1. gas-phase reaction WCl2(OiPr)4 → WCl(OiPr)4 + Cl: ωB97M-V//PBE0-D3(BJ) bond dissociation enthalpy (BDE) at 298 K 313.4 kJ/mol, Gibbs free energy of reaction at 298 K and 1 bar 271 kJ/mol, Gibbs free energy of reaction at 500 K and 1 bar 242 kJ/mol, Gibbs free energy of reaction at 700 K and 1 bar 213 kJ/mol